DFT results

Calculations on substitutional W on the S site in freestanding 2H-MoS$_{2}$ monolayer with r2SCAN+rVV10 (remark: a lower bound, as the guest's own compounds aren't counted; not checked against measurements) yield a neutral dopant formation energy in Mo-rich conditions with bcc W as the dopant reference of 5.23 eV and a neutral dopant formation energy in S-rich conditions with bcc W as the dopant reference of 6.62 eV.

Calculations on Nb substituting for W in an isolated 2H-WS$_{2}$ monolayer biaxially compressed by 2% with r2SCAN+rVV10 (remark: depends on the cell's size; a carrier spreads over the cell; a lower bound, as the guest's own compounds aren't counted; not checked against measurements) yield a neutral dopant formation energy in W-rich conditions with bcc Nb as the dopant reference of -0.44 eV and a neutral dopant formation energy in S-rich conditions with bcc Nb as the dopant reference of -2.94 eV.

With rev-vdW-DF2, we obtain for substitutional Al on the W site in freestanding 2H-WSe$_{2}$ monolayer (remark: not checked against measurements) an E$_{form}$ (neutral, vs. fcc Al and bcc W) of 2.46 eV.